Simulation summary

r²SCAN+U run on FrVO(PO₄) (space group P2₁2₁2₁) finished: net moment = 0.12 μB/atom
r²SCAN+U run on Ni₂VBO₆ (space group Pnma) finished: net moment = 0.00 μB/atom
r2SCAN meta-GGA run on Sr₂TcO₄ (space group I4/mmm) finished: net moment = 0.00 μB/atom
r2SCAN meta-GGA run on Pd₇O₈ (space group Pm-3) finished: net moment = 0.22 μB/atom